With AMSET without the carriers' screening of phonons (r2SCAN's bands fitted to HSE06's, with spin-orbit coupling), we obtain for Bi3InSe6 in #160 a μ_e (AMSET, 600 K) of 95 cm²/Vs, a maximum n-type power factor at 600 K (AMSET) of 3.2 μW/(cm K²), a S (AMSET, n_e = 10¹⁹ cm⁻³, T = 600 K) of -144 μV/K, a maximum figure of merit zT under electron doping at 600 K using an assumed lattice thermal conductivity of 0.15, a μ_e (AMSET, 600 K, second-best axis) of 124 cm²/Vs and an intrinsic electron–polar-phonon scattering rate at 600 K of 98.2 per ps.

Calculations on HgCd2Se3 in Cc with AMSET without the carriers' screening of phonons (r2SCAN's bands fitted to HSE06's, with spin-orbit coupling) yield a μ_e (AMSET, 600 K) of 237 cm²/Vs, a maximum n-type power factor at 600 K (AMSET) of 3.4 μW/(cm K²), a S (AMSET, n_e = 10¹⁹ cm⁻³, T = 600 K) of -110 μV/K, a maximum figure of merit zT under electron doping at 600 K using an assumed lattice thermal conductivity of 0.18, a μ_e (AMSET, 600 K, second-best axis) of 234 cm²/Vs and an intrinsic electron–polar-phonon scattering rate at 600 K of 75.6 per ps.

Calculations on chalcopyrite ZnSiAs2 with AMSET without the carriers' screening of phonons (r2SCAN's bands fitted to HSE06's, with spin-orbit coupling) yield a μ_e (AMSET, 600 K) of 192 cm²/Vs, a maximum n-type power factor at 600 K (AMSET) of 67.8 μW/(cm K²), a S (AMSET, n_e = 10¹⁹ cm⁻³, T = 600 K) of -387 μV/K, a maximum figure of merit zT under electron doping at 600 K using an assumed lattice thermal conductivity of 1.65, a μ_e (AMSET, 600 K, second-best axis) of 194 cm²/Vs and an intrinsic electron–polar-phonon scattering rate at 600 K of 22.9 per ps.

With AMSET, without screening, in r2SCAN with spin-orbit coupling, we obtain for Ga4GeSb2Se in #121 (temperature: 600, carriers: electrons, doping: 19) a μ_e (AMSET, 600 K) of 897 cm²/Vs and a S (AMSET, n_e = 10¹⁹ cm⁻³, T = 600 K) of -188 μV/K.